BaCuCoAs2 in I-4m2, ε_biax = -2% in the (001) plane | DFT (PBE) | strain normal to the (001) plane: 2.911 %
PdAuAg6 in P4/mmm, (001) plane strained biaxially by -2.4%, remaining dimensions unchanged | DFT-LDA | density of states within about 0.2 eV of the Fermi level: 0.221 states/eV per atom
RhCo4Ag in P-6, ε_biax = +3% in the (10-10) plane | DFT (PBE) | calculated band gap: 0.00 eV
manganous sulfide in Cmc21, uniaxially strained by +1.5% along [100] | DFT (PBEsol) | lattice constant a: 3.877 Å | lattice constant b: 6.362 Å | lattice constant c: 6.314 Å | density: 3.711 g/cm³ | mean distance to the nearest neighbour: 2.320 Å | shortest distance from S to its first shell of neighbours: 2.320 Å; vs observed: unstrained MnS (Fm-3m): density = 4 g/cm³ (green form)
HfTaN2 in P-6m2 | SCAN (remark: doubtful: it includes the strain energy of another functional's geometry) | energy of formation: -1.54 eV/atom
TaFeB3 in Cmcm | DFT (PBE) | energy of formation: -0.57 eV/atom
ordered Ba0.5Sr0.5ZrO3 in R3m | DFT-LDA (remark: without LO-TO splitting) | top optical phonon: 842 cm-1
VSSe in P-6m2, NM calculation | PBE+D3(BJ) | volume: 17.6 Å³/atom